First-principles data

crystal	symmetry	system	functional	remark	result
trigonal MgGeNP	#156	-	GGA-PBEsol	-	directionally averaged hole effective mass (harmonic mean) 0.321 m₀
rhombohedral Al2Ga3InN6	#146	+3% (0001) biaxial strain	LDA	-	directionally averaged hole effective mass (harmonic mean) 0.477 m₀
orthorhombic TiBaO2S	#25	-	GGA-PBEsol	-	directionally averaged hole effective mass (harmonic mean) 0.802 m₀
In2GaAlO6	P-6m2	-	WC	-	directionally averaged hole effective mass (harmonic mean) 1.890 m₀
tetragonal Ti2ZrBa3O9	#123	-	r²SCAN	doubtful	directionally averaged hole effective mass (harmonic mean) 1.287 m₀
cubic germanium tetrabromide (GeBr4)	#215	+1.5% (001) biaxial strain	LAK	doubtful	directionally averaged hole effective mass (harmonic mean) 2.436 m₀
monoclinic bismuth monobromide (BiBr)	#12	-	rev-vdW-DF2	-	directionally averaged hole effective mass (harmonic mean) 0.435 m₀
trigonal ZnMgO2	#156	+1.5% (0001) biaxial strain	LDA	-	directionally averaged hole effective mass (harmonic mean) 1.067 m₀; E_strained − E_unstrained 3.025 meV per atom; avg. in-plane stress (+ = tension) 2.810 GPa